Computed values

[PBE0-D3(BJ)//ωB97X-D3(BJ)] gas-phase dissociative electron attachment e⁻ + SnF(hmds) → Sn(hmds) + F⁻, hmds: bis(trimethylsilyl)amido (remark: not checked against measurements): 0 K thermochemical threshold energy = 1.89 eV
[PBE0-D3(BJ)//ωB97X-D3(BJ)] gas-phase dissociative ionization e⁻ + ScCl2(NMe2) → ScCl(NMe2)⁺ + Cl + 2 e⁻ (remark: not checked against measurements): 0 K thermochemical threshold energy = 11.32 eV
[CCSD(T)//ωB97X-D3(BJ)] gas-phase dissociative electron attachment e⁻ + ZrCl2(OMe)2 → ZrCl(OMe)2⁻ + Cl (remark: not checked against measurements): 0 K thermochemical threshold energy = 4.41 eV
[B2GP-PLYP-D3(BJ)//ωB97X-D3(BJ)] gas-phase dissociative ionization e⁻ + YH(OiPr)2 → YH(OiPr) + OiPr⁺ (rearranged) + 2 e⁻ (remark: not checked against measurements): 0 K thermochemical threshold energy = 10.64 eV
[r2SCAN-D4//ωB97X-D3(BJ)] gas-phase dissociative electron attachment e⁻ + Sc(NEtMe)2(OH) → Sc(NEtMe)2⁻ + OH (remark: not checked against measurements): 0 K thermochemical threshold energy = 4.88 eV
[CCSD(T)//ωB97X-D3(BJ)] the gas-phase ion-pair formation e⁻ + PH(NEtMe)2 → P(NEtMe)2⁺ + H⁻ + e⁻ (remark: not checked against measurements): 0 K thermochemical threshold energy = 7.81 eV
[B2GP-PLYP-D3(BJ)//ωB97X-D3(BJ)] gas-phase dissociative electron attachment e⁻ + Se(tBu)2 → Se(tBu) + tBu⁻ (remark: not checked against measurements): 0 K thermochemical threshold energy = 2.49 eV
[r2SCAN-D4//ωB97X-D3(BJ)] gas-phase dissociative ionization e⁻ + Si(NMe2)3(OMe) → Si(NMe2)2(OMe) + NMe2⁺ (rearranged) + 2 e⁻ (remark: not checked against measurements): 0 K thermochemical threshold energy = 9.87 eV
[B2GP-PLYP-D3(BJ)//ωB97X-D3(BJ)] gas-phase dissociative ionization e⁻ + Mg(SiMe3)Cl → Mg(SiMe3) + Cl⁺ + 2 e⁻ (remark: not checked against measurements): 0 K thermochemical threshold energy = 17.71 eV
[CCSD(T)//ωB97X-D3(BJ)] gas-phase EI fragmentation pathway Co(SiH3)(CO)3 + e⁻ → [Co(CO)3]⁺ + SiH3 + 2e⁻ (remark: not checked against measurements; a large triples correction): 0 K thermochemical threshold energy = 10.00 eV
[PBE0-D3(BJ)//ωB97X-D3(BJ)] the gas-phase dissociative ionization e⁻ + ScCl2(NiPr2) → ScCl(NiPr2) + Cl⁺ + 2 e⁻ (remark: not checked against measurements): 0 K thermochemical threshold energy = 18.29 eV
[ωB97M-V//ωB97X-D3(BJ)] gas-phase ion-pair formation e⁻ + CoCp(PMe3) → Co(PMe3)⁺ + Cp⁻ + e⁻ (remark: not checked against measurements): 0 K thermochemical threshold energy = 7.30 eV
[CCSD(T)//ωB97X-D3(BJ)] gas-phase dissociative ionization e⁻ + RhCp(N2) → Rh(N2)⁺ + Cp + 2 e⁻ (remark: not checked against measurements; a large triples correction; a ground state's spin is unsure): 0 K thermochemical threshold energy = 10.66 eV
[ωB97M-V//ωB97X-D3(BJ)] gas-phase dissociative electron attachment e⁻ + WO2(OtBu)2 → WO2(OtBu) + OtBu⁻ (remark: not checked against measurements): 0 K thermochemical threshold energy = 3.01 eV
[PBE0-D3(BJ)//ωB97X-D3(BJ)] gas-phase dissociative ionization e⁻ + As(NEtMe)2(OH) → As(NEtMe)2 + OH⁺ + 2 e⁻ (remark: not checked against measurements): 0 K thermochemical threshold energy = 16.48 eV
[ωB97M-V//ωB97X-D3(BJ)] the gas-phase ion-pair formation e⁻ + Zr(NMe2)3(OSiH3) → Zr(NMe2)2(OSiH3)⁺ + NMe2⁻ + e⁻ (remark: not checked against measurements): 0 K thermochemical threshold energy = 8.92 eV
[PBE0-D3(BJ)//ωB97X-D3(BJ)] gas-phase dissociative ionization e⁻ + SbMe2(NiPr2) → SbMe2⁺ + NiPr2 + 2 e⁻ (remark: not checked against measurements): 0 K thermochemical threshold energy = 9.60 eV
[r2SCAN-D4//ωB97X-D3(BJ)] gas-phase dissociative electron attachment e⁻ + Hf(NMe2)3(SMe) → Hf(NMe2)3⁻ + SMe (remark: not checked against measurements): 0 K thermochemical threshold energy = 3.89 eV
[ωB97M-V//ωB97X-D3(BJ)] gas-phase dissociative ionization e⁻ + ScCp2(SiH3) → ScCp2⁺ + SiH3 + 2 e⁻ (remark: not checked against measurements): 0 K thermochemical threshold energy = 7.65 eV
[r2SCAN-D4//ωB97X-D3(BJ)] process e⁻ + TeH(NiPr2) → TeH⁻ + NiPr2 (DEA, gas phase) (remark: not checked against measurements): 0 K thermochemical threshold energy = -0.62 eV
[CCSD(T)//ωB97X-D3(BJ)] gas-phase ion-pair dissociation e⁻ + MoFCl5 → MoFCl4⁺ + Cl⁻ + e⁻ (remark: not checked against measurements; some of this molecule's thresholds have a large triples correction): 0 K thermochemical threshold energy = 7.08 eV
[ωB97M-V//ωB97X-D3(BJ)] gas-phase dissociative electron attachment e⁻ + MgCp(SiMe3) → Mg(SiMe3) + Cp⁻ (remark: not checked against measurements): 0 K thermochemical threshold energy = 1.89 eV
[ωB97M-V//ωB97X-D3(BJ)] the gas-phase dissociative electron attachment e⁻ + Mg(OiPr)2 → Mg(OiPr)⁻ + OiPr (remark: not checked against measurements): 0 K thermochemical threshold energy = 2.83 eV
[PBE0-D3(BJ)//ωB97X-D3(BJ)] gas-phase dissociative electron attachment e⁻ + AlMe2(hmds) → AlMe2 + hmds⁻, hmds: bis(trimethylsilyl)amido (remark: not checked against measurements): 0 K thermochemical threshold energy = 2.25 eV
[PBE0-D3(BJ)//ωB97X-D3(BJ)] gas-phase ion-pair formation e⁻ + Sc(vinyl)3 → Sc(vinyl)2⁺ + C2H3⁻ + e⁻ (remark: not checked against measurements): 0 K thermochemical threshold energy = 8.45 eV
[ωB97M-V//ωB97X-D3(BJ)] gas-phase dissociative ionization e⁻ + NiH(iPr-amd) → NiH⁺ + iPr-amd + 2 e⁻, iPr-amd: N,N'-diisopropylacetamidinato (remark: not checked against measurements): 0 K thermochemical threshold energy = 11.54 eV
[CCSD(T)//ωB97X-D3(BJ)] WCl3(OH)⁺ + Cl + 2e⁻ channel in electron ionization of gaseous WCl4(OH) (remark: not checked against measurements): 0 K thermochemical threshold energy = 10.84 eV
[CCSD(T)//ωB97X-D3(BJ)] gas-phase dissociative electron attachment e⁻ + triaz → CH3CHNNNCH(CH3)2⁻ + CH3, parent molecule: the neutral radical of the 1,3-diisopropyltriazenido ligand (remark: not checked against measurements): 0 K thermochemical threshold energy = 1.03 eV
[r2SCAN-D4//ωB97X-D3(BJ)] gas-phase dissociative ionization e⁻ + LaCl3(NMe3) → LaCl2(NMe3) + Cl⁺ + 2 e⁻ (remark: not checked against measurements): 0 K thermochemical threshold energy = 18.62 eV
[r2SCAN-D4//ωB97X-D3(BJ)] gas-phase ion-pair formation e⁻ + MoCl(NMe2) → MoCl⁻ + NMe2⁺ (rearranged) + e⁻ (remark: not checked against measurements; a ground state's spin is unsure): 0 K thermochemical threshold energy = 7.72 eV
[ωB97M-V//ωB97X-D3(BJ)] gas-phase dissociative ionization e⁻ + NbCl5(NMe3) → NbCl5 + NMe3⁺ + 2 e⁻ (remark: not checked against measurements): 0 K thermochemical threshold energy = 8.69 eV
[r2SCAN-D4//ωB97X-D3(BJ)] the gas-phase dissociative ionization e⁻ + Co(CO)2(NO)(py) → Co(CO)2(NO) + pyridine⁺ + 2 e⁻, py: pyridine (remark: not checked against measurements): 0 K thermochemical threshold energy = 10.12 eV